GGA-PBEsol gives ordered LuTa₀.₅Nb₀.₅O₄ (C2) a cell volume per atom of 11.7 Å^3/atom.

MACE-MPA-0 (machine-learned potential) predicts that Y3Pt (Pnma) has a cell volume per atom of 28.0 Å^3/atom.

HSE gives Co4NiCu2 (C2/m) (remark: doubtful) a cell volume per atom of 12.1 Å^3/atom.

PET-OMAD-S+D3(BJ) (machine-learned potential) predicts that Al₂GaPSb₂ (Cm) has a cell volume per atom of 24.8 Å^3/atom.